Task: estimate the ωB97M-V//ωB97X-D3(BJ) result for gaseous CH2SO2OH (remark: not checked against measurements; DFT may falsely share the charge between the ion's pieces).
Answer: adiabatic ionization energy (cation is a weakly bound complex of fragments) 6.67 eV

Q: What does B2GP-PLYP-D3(BJ)//ωB97X-D3(BJ) give for gaseous Ni(EtCp)2 (name: bis(ethylcyclopentadienyl)nickel) (remark: this method's mean absolute error is over its lab check's limit; spin-contaminated)?
A: The ionization energy (adiabatic) is 6.10 eV.

Q: What does PBE0-D3(BJ)//ωB97X-D3(BJ) give for gaseous Si(O)HMe (name: hydrido(methyl)oxosilicon) (remark: not checked against measurements; the ion is at best metastable)?
A: The ionization energy (adiabatic) is 9.77 eV.

Task: estimate the PBE0-D3(BJ)//ωB97X-D3(BJ) result for gaseous WF3 (name: tungsten trifluoride) (remark: not checked against measurements; includes a large, rough spin-orbit shift; a ground state's spin is unsure).
Answer: ionization energy (adiabatic) 8.52 eV

Q: What does r2SCAN-D4//ωB97X-D3(BJ) give for gaseous nBuSH (name: 1-butanethiol)?
A: The ionization energy (adiabatic) is 8.63 eV.

Q: What does PBE0-D3(BJ)//ωB97X-D3(BJ) give for gaseous InCl2(NSi2H6) (name: dichloro(disilylamido)indium) (remark: not checked against measurements; the ion is at best metastable)?
A: The ionization energy (adiabatic) is 8.99 eV.

Task: estimate the r2SCAN-D4//ωB97X-D3(BJ) result for gaseous Mo(O)Et (name: ethyloxomolybdenum) (remark: not checked against measurements; a ground state's spin is unsure).
Answer: adiabatic ionization energy (rearranged cation) 7.34 eV, adiabatic electron affinity 0.77 eV and vertical detachment energy of the anion 0.82 eV

Q: What does B2GP-PLYP-D3(BJ)//ωB97X-D3(BJ) give for gaseous InCl2(NC4H8) (name: dichloro(pyrrolidino)indium) (remark: not checked against measurements; the ion is at best metastable)?
A: The ionization energy (adiabatic) is 7.77 eV.

Q: What does r2SCAN-D4//ωB97X-D3(BJ) give for gaseous TiF (name: titanium monofluoride) (remark: not checked against measurements)?
A: The ionization energy (adiabatic) is 7.13 eV, the vertical electron affinity EA_v is 0.72 eV, the adiabatic electron affinity is 0.72 eV and the vertical detachment energy of the anion is 0.77 eV.

Task: estimate the ωB97M-V//ωB97X-D3(BJ) result for gaseous Fe(CO)(NO) (name: carbonyl(nitrosyl)iron) (remark: not checked against measurements; spin-contaminated; a ground state's spin is unsure).
Answer: ionization energy (adiabatic) 7.12 eV

Task: estimate the B2GP-PLYP-D3(BJ)//ωB97X-D3(BJ) result for gaseous MoO2HCl (name: chlorohydridodioxomolybdenum) (remark: not checked against measurements).
Answer: adiabatic ionization energy (rearranged cation) 9.05 eV, vertical electron affinity EA_v 1.59 eV, adiabatic electron affinity 2.24 eV and vertical detachment energy of the anion 2.54 eV

Q: What does r2SCAN-D4//ωB97X-D3(BJ) give for gaseous GaMe2(NH2) (name: amidodimethylgallium) (remark: not checked against measurements)?
A: The ionization energy (adiabatic) is 8.38 eV.